Simulation summary

crystal & case & functional & remark & result \\
\hline
bare Ru(0001) & reaction CoCp(CO)2 → C7H4CoO2* + H* (by C-H scission; CoCp(CO)2 = dicarbonyl(cyclopentadienyl)cobalt) at a full inhibitor layer of butanethiol (bound by BuSH → C4H9S* + ½ H2; 5.7 per nm²), less one molecule per cell,, 1.57 nm² cell, gas at 10 Pa & transition-state theory on r²SCAN+rVV10 & not checked against measurements; assumes that the H is carried off; with estimated vibrations & log10 of the net rate per site in s⁻¹, ignoring competing reactions (150 °C) -2.4; log10 of the net rate per site in s⁻¹, ignoring competing reactions (250 °C) -2.3; log10 of the net rate per site in s⁻¹, ignoring competing reactions (350 °C) -2.1 \\
amorphous SiO2 with 4.1 OH per nm² & reaction O-H* + HfCpCl3 → O-HfCl3* + CpH (HfCpCl3 = trichloro(cyclopentadienyl)hafnium) at a full inhibitor layer of acetic acid (bound by AcOH + OH* → C2H3O2* + H2O; 3.4 per nm²), less one molecule per cell,, 1.45 nm² cell, gas at 10 Pa & transition-state theory on ωB97M-V//r²SCAN+rVV10 & not checked against measurements; one patch of a glass that a learned potential made; the slab has a lower form; with estimated vibrations & log10 of the net rate per site in s⁻¹, ignoring competing reactions (150 °C) -8.7; log10 of the net rate per site in s⁻¹, ignoring competing reactions (250 °C) -7.5; log10 of the net rate per site in s⁻¹, ignoring competing reactions (350 °C) -6.7 \\
amorphous Si3N4 with 4.3 NH2 and 4.3 NH per nm² & reaction N-H* + IMe → N* and (IMe·H)* (IMe = 1,3-dimethylimidazol-2-ylidene), 1.16 nm² cell, gas at 10 Pa & transition-state theory on optB88-vdW//r²SCAN+rVV10 & r2SCAN+rVV10 missed its lab check on sticking probabilities; its edge-sharing tetrahedra may be unusually reactive; one patch of a glass that a learned potential made; the product can fall back, so it assumes a further step that takes 1 s; the slab has a lower form & log10 of the net rate per site in s⁻¹, ignoring competing reactions (150 °C) -6.6; log10 of the net rate per site in s⁻¹, ignoring competing reactions (250 °C) -7.9; log10 of the net rate per site in s⁻¹, ignoring competing reactions (350 °C) -8.8; log10 of the net rate per site in s⁻¹, ignoring competing reactions (450 °C) -9.5 \\
bare W(110) & reaction HfI4 → HfI3* + I* at a full inhibitor layer of butanal (bound by butanal → C4H7O* + ½ H2; 4.0 per nm²), 1.48 nm² cell, gas at 10 Pa & transition-state theory on r²SCAN+rVV10 & not checked against measurements; from a constrained structure, not a true saddle; the inhibitors move aside, over an unknown barrier; the product can fall back, so it assumes a further step that takes 1 s; with estimated vibrations & log10 of the net rate per site in s⁻¹, ignoring competing reactions (150 °C) -17.4; log10 of the net rate per site in s⁻¹, ignoring competing reactions (250 °C) -15.6; log10 of the net rate per site in s⁻¹, ignoring competing reactions (350 °C) -15.3 \\